First-principles data

KTe<sub>3</sub>YZn [Cmcm, #63] / r2SCAN+rVV10 / mean atoms-in-molecules (AIM) basin volume for K: 22.4 Å³ / mean atoms-in-molecules (AIM) basin volume for Y: 16.2 Å³ / mean atoms-in-molecules (AIM) basin volume for Zn: 16.3 Å³ / mean atoms-in-molecules (AIM) basin volume for Te: 46.5 Å³